Calculated properties

ordered Ba0.5Ca1.5LaNbO6 (#6) by HSE06 => mean distance from Ba to its 5 nearest neighbours 2.644 Å, mean distance from Ca to its 5 nearest neighbours 2.424 Å
BaSrBi2O6 (Cm) by HSE06 => mean distance from Ba to its 5 nearest neighbours 2.745 Å, mean distance from Sr to its 5 nearest neighbours 2.599 Å